First-principles data

We ran PBEsol ΔSCF on r²SCAN+rVV10 geometries on a Cl atom (bonded to Si, and to Hf of the surface) of intact adsorbed SiCl2 on surface-hydroxylated m-HfO2(-111) (2.3 OH_t and 2.3 OH_br per nm²) (adsorbed at a surface density of 0.76 × 10¹⁴ per cm²) (remark: not checked against measurements; at best metastable, as a reacted form is lower) and found that its Cl 2p3/2 binding energy shift relative to Cl bonded to Si in gas-phase SiCl2 is -2.56 eV.